Calculated properties

When BaSc35As25S10 in Pmm2 is calculated with DFT-r2SCAN, the ρ_calc is 4.52 g/cm³, the decomposition energy (negative if stable) is 24 meV/atom, the cohesive energy (E_coh) is 5.17 eV atom⁻¹ and the density of states at the Fermi level is 0.26 per eV per atom. When ordered Hf0.5Ti0.5N in P6_3/mmc is calculated with DFT-r2SCAN, the ρ_calc is 10.04 g/cm³, the decomposition energy (negative if stable) is 54 meV/atom, the cohesive energy (E_coh) is 7.06 eV atom⁻¹ and the density of states at the Fermi level is 0.26 per eV per atom. We ran r2SCAN+rVV10 on MgAl2O4 spinel and found that its ρ_calc is 3.59 g/cm³, its decomposition energy (negative if stable) is -33 meV/atom and its cohesive energy (E_coh) is 6.26 eV atom⁻¹. As measured, MgAl2O4 (Fd-3m) has a density of 3.6 g/cm³ and a cohesive energy of 6.101 eV per atom. When NaBaAgSiO4 in P2_13 is calculated with DFT-r2SCAN, the ρ_calc is 4.77 g/cm³, the decomposition energy (negative if stable) is 109 meV/atom and the cohesive energy (E_coh) is 5.05 eV atom⁻¹. When Pd4Cu5 in I4/mmm is calculated with DFT-r2SCAN, the ρ_calc is 10.44 g/cm³, the cohesive energy (E_coh) is 4.07 eV atom⁻¹ and the density of states at the Fermi level is 0.477 per eV per atom. When BaCeO(O2)2 in Pmmm is calculated with DFT-r2SCAN, the ρ_calc is 6.00 g/cm³, the decomposition energy (negative if stable) is 72 meV/atom and the cohesive energy (E_coh) is 5.31 eV atom⁻¹. We ran DFT-r2SCAN on Y3Pt5Se in P4/nmm and found that its ρ_calc is 12.32 g/cm³, its decomposition energy (negative if stable) is 48 meV/atom, its cohesive energy (E_coh) is 6.14 eV atom⁻¹ and its density of states at the Fermi level is 0.39 per eV per atom. We ran DFT-r2SCAN on Sr13Bi6O4 in Cm and found that its ρ_calc is 5.75 g/cm³ and its cohesive energy (E_coh) is 3.88 eV atom⁻¹.